First-principles data

formula; theory; result
cubic BaS(100)/tetragonal NaMgAs(001) junction; r2SCAN+rVV10; "work of separation 0.812 J/m²; shortest distance across 2.69 Å; interface dipole 0.294 eV"
rock salt-type TaC(001) with a Cr(110) overlayer; r2SCAN+rVV10; "work of separation 3.16 J/m²; work of adhesion (at most twice the metal's surface energy) 3.16 J/m²; contact angle 89.5 degrees; spacing 1.76 Å"
P-3m1 Ta2C(10-10) on Fm-3m Cu(100), fit 2; r2SCAN+rVV10; "work of separation 4.21 J/m²; shortest distance across 2.48 Å; contact potential -0.303 eV"
orthorhombic Nb₂B₃(010)/delafossite PtCoO₂(011̄2) junction; r2SCAN+rVV10; "work of separation 3.80 J/m²; shortest distance across 2.00 Å; contact potential -0.677 eV"